Task: estimate the RPBE//rev-vdW-DF2 result for MoF6 adsorbed on Mo(110) precovered with 5.3 CO per nm² (1.12 nm² cell) (remark: the same calculation in rev-vdW-DF2 missed its lab check on clean surfaces; the layer rearranges into a higher form than its reference, and a lower one may exist; an adsorbed state may be short-lived).
Answer: Ead (negative = bound) -1.40 eV and coverage-induced change in adsorption energy from the clean surface (positive if weaker) 0.06 eV

Task: estimate the RPBE//rev-vdW-DF2 result for Ru(CH2CHCHCH2)(PhEt) adsorbed on Ru(10-15) precovered with 1.2 PhEt per nm² (1.69 nm² cell, PhEt: ethylbenzene) (remark: the same calculation in rev-vdW-DF2 missed its lab check on clean surfaces; an adsorbate's ring lies on the surface, and has nearly left its metal).
Answer: Ead (negative = bound) -1.61 eV and coverage-induced change in adsorption energy from the clean surface (positive if weaker) 0.14 eV